Q: What does DFT-r2SCAN give for Cu2GeS3 (space group Imm2)?
A: The reflectance at a wavelength of 450 nm is 28 %, the reflectance at a wavelength of 550 nm is 27 %, the reflectance at a wavelength of 633 nm is 29 % and the reflectance at a wavelength of 650 nm is 29 %.

Q: What does DFT-r2SCAN give for AmSb₅O₁₂ (space group R-3m, #166)?
A: The energy above hull (E_hull) is 11 meV atom⁻¹, the cohesive energy is 4.50 eV/atom, the density ρ is 6.92 g/cm³ and the DFT+SOC formation energy is -1.765 eV/atom.

Q: What does r2SCAN+rVV10 give for C10H8N2 (space group P21/c)?
A: The effective hole mass along a direction 3° from the a axis is 1.9 m_0, the m* of holes at 3° from the normal to (001) is 12 m_0 and the effective mass of holes in the b direction is 19 m_0.

Task: estimate the DFT-r2SCAN result for FePd9Sn2 (space group P4/mmm).
Answer: V/N 15.5 A^3/atom